Task: estimate the rev-vdW-DF2 result for the reaction Cu(hfac)* → Cu* + hfac* on Al-terminated θ-CuAl2(001) (hfac: hexafluoroacetylacetonate) (remark: the surface itself rearranges; an earlier saddle may be higher).
Answer: Cu-F bond length in the transition state (breaking bond) 2.71 angstrom, modulus of the imaginary harmonic frequency of the transition structure on a rigid slab 37 1/cm, q_ads(TS), net Bader charge -4.61 e and E_ZPE(TS) − E_ZPE(IS) -0.03 eV